Computed values

Experimentally, PdSb2 (Pa-3) has a band gap of 0 eV (a metal, no gap). According to DFT-LDA, palladium diantimonide (PdSb$_{2}$) (space group Pnnm, no. 58) has a theoretical band gap E$_{g}$ of 0.00 eV.
At the r2SCAN+D3(BJ) level, Au2AsPSe8 (space group P1) shows a theoretical band gap E$_{g}$ of 1.08 eV.